Calculations on AlFe2Ge [Fmm2] with DFT (PBEsol) yield a volume per atom of 11 Å³/atom. With HSE06 hybrid DFT, we obtain for Hg2MgTe4Zn [I-42m] (biaxially strained by +3% in the (001) plane) a volume per atom of 34 Å³/atom. Calculations on GaSiV2 [P63/mmc] with r2SCAN+SOC yield a volume per atom of 15 Å³/atom. With SCAN+rVV10, we obtain for AuIrY2 [Fm-3m] a volume per atom of 21 Å³/atom. With DFT (PBEsol), we obtain for molybdenum diphosphide [Cmc21] (uniaxially strained by -1.5% along [100]) a volume per atom of 14 Å³/atom. With WC, we obtain for magnesium hexafluorostannate [P312] a volume per atom of 13 Å³/atom. With DFT (PBEsol), we obtain for Ge5Hf4V2 [Ibam] a volume per atom of 16 Å³/atom. With r2SCAN meta-GGA, we obtain for AgAl2Cu3Ir2 [R3m] (biaxially strained by +2% in the (0001) plane) a volume per atom of 14 Å³/atom.